Calculated properties

PBEsol ΔSCF on r2SCAN+rVV10 geometries run on fluorinated monoclinic HfO2(-111), with 18.3 F per nm², C atom (bonded to H and 2 C; one of 4 alike) of intact adsorbed benzotriazole, coverage 0.76 per nm² (remark: its lab check passed, but had no case like this; the surface is metastable, as it has a lower form; a bond of the surface opens) finished: C 1s binding energy (referenced to the vacuum level of the adsorbate-free surface, calibrated to one measured line) = 291.69 eV
PBEsol ΔSCF on r2SCAN+rVV10 geometries run on α-cristobalite SiO2 (101) with a trimethylsiloxy grafting density of 2.4 nm⁻² and a surface OH density of 2.4 nm⁻², C atom (in a molecule with no bond to the surface; bonded to 3 H and C; 2.2 Å above the adsorbate-free surface's top heavy atom) of intact adsorbed Hf(MeCp)2Me(OMe), coverage 0.61 per nm² (remark: its lab check passed, but had no case like this; one of several forms of this termination) finished: C 1s binding energy (referenced to the vacuum level of the adsorbate-free surface, calibrated to one measured line) = 289.64 eV
PBEsol ΔSCF on r2SCAN+rVV10 geometries run on bare Pd(111), C atom (bonded to 3 F and C; one of 2 alike) of intact adsorbed hexafluoroacetylacetone (enol), coverage 0.95 per nm² (remark: its lab check passed, but had no case like this) finished: C 1s binding energy (referenced to the Fermi level, calibrated to one measured line) = 290.92 eV
HSE06 ΔSCF on r2SCAN+rVV10 geometries run on clean α-Al2O3(0001), C atom (bonded to 2 H, N and C; 2.9 Å above the adsorbate-free surface's top heavy atom; one of 4 alike) of intact adsorbed Ta(NtBu)(NEt2)3, coverage 0.73 per nm² (remark: its lab check passed, but had no case like this; partly dissociated, with a bond stretched by over 18%) finished: C 1s binding energy (referenced to the vacuum level of the adsorbate-free surface, calibrated to one measured line) = 290.35 eV
r2SCAN ΔSCF on r2SCAN+rVV10 geometries run on bare Si(111) reconstructed 2×2 with adatoms and rest atoms, C atom (in CO; bonded to O, and to 2 Si of the surface) of reacted CO (inserted into a surface Si-Si bond), coverage 0.65 per nm² (remark: the real surface's full reconstruction is left out; other products may be lower; less sure, as electrons probably drifted into a level that the hole pulls down) finished: C 1s binding energy (referenced to the vacuum level of the adsorbate-free surface, calibrated to one measured line) = 290.41 eV
r2SCAN ΔSCF on r2SCAN+rVV10 geometries run on clean TiN(100), C atom (in C9H24N3Zr; bonded to 2 H, N and C; C-N 1.47 Å, C-C 1.52 Å) of the adsorbed product of the step Zr(NEtMe)4 → Zr(NEtMe)3* + NEtMe*, coverage 0.86 per nm² (remark: its lab check passed, but had no case like this; the product may have lower forms; the hole is probably overscreened in this small cell) finished: C 1s binding energy (referenced to the Fermi level, calibrated to one measured line) = 286.88 eV
HSE06 ΔSCF on r2SCAN+rVV10 geometries run on (10-10) face of beta-Si3N4 bearing 4.5 NH2 and 4.5 NH species per square nanometre, C atom (bonded to 3 H and Al; C-Al 1.98 Å) of intact adsorbed AlMe3, coverage 0.76 per nm² (remark: its lab check passed, but had no case like this) finished: C 1s binding energy (referenced to the vacuum level of the adsorbate-free surface, calibrated to one measured line) = 287.32 eV
r2SCAN ΔSCF on r2SCAN+rVV10 geometries run on AlN(10-10), with one NH2 on each top Al and one H on each top N, C atom (in C5H7O2, which has no bond to the surface; bonded to O and 2 C; one of 2 alike) of reacted acetylacetone (enol) (split into C5H7O2 (with no bond to the surface) and H (on N)), coverage 1.08 per nm² (remark: its lab check passed, but had no case like this; other products may be lower) finished: C 1s binding energy (referenced to the vacuum level of the adsorbate-free surface, calibrated to one measured line) = 290.75 eV